Simulation summary

When quartz-type AlAsO4 (0001) covered by hexagonal BaAg5 (0001) is calculated with r2SCAN+rVV10 with HSE06 band edges (remark: this method failed a lab check: a barrier's change between two metals on one substrate), the n-type barrier height is 0.462 eV and the p-type barrier height is 5.77 eV.
We ran r2SCAN with hybrid band edges on Al0.7Sn0.3O1.2N0.3/GaN (remark: a learned potential made the glass; this method failed a lab check: barrier for electrons) and found that its electron tunneling barrier is 0.0830 eV.
When HfO2 (001) [Pbca] covered by hexagonal Zr (10-10) is calculated with r2SCAN+rVV10 with HSE06 band edges (remark: this method failed a lab check: a barrier's change between two metals on one substrate), the n-type barrier height is 1.42 eV and the p-type barrier height is 4.59 eV.
When Ge0.9Si0.1O1.71N0.19/GaN is calculated with r2SCAN with hybrid band edges (remark: a learned potential made the glass; this method failed a lab check: barrier for electrons), the electron tunneling barrier is 1.05 eV.
When ML α-In2Se3 (octahedral In down) on a V (100) electrode is calculated with r2SCAN+rVV10 with HSE06 band edges (remark: the sheet didn't stay whole; this method failed a lab check: a barrier's change between two contacts, against spectra), the n-type barrier height is 0.110 eV and the p-type barrier height is 1.43 eV.
We ran r2SCAN+rVV10 with HSE06 band edges on P63/mmc Be(10-10) on R-3m NaN3(01-12) (remark: this method failed a lab check: a barrier's change between two metals on one substrate) and found that its n-type barrier height is 1.88 eV and its p-type barrier height is 3.36 eV.
We ran r2SCAN+rVV10 with HSE06 band edges on P63/mmc Ru2B3(10-12) on Fm-3m CaS(100) (remark: this method failed a lab check: a barrier's change between two metals on one substrate) and found that its n-type barrier height is 1.10 eV and its p-type barrier height is 2.29 eV.
When orthorhombic AgCu2PS4 (010) covered by hexagonal Zr (0001) is calculated with r2SCAN+rVV10 with HSE06 band edges (remark: this method failed a lab check: a barrier's change between two metals on one substrate), the n-type barrier height is 1.54 eV and the p-type barrier height is 0.953 eV.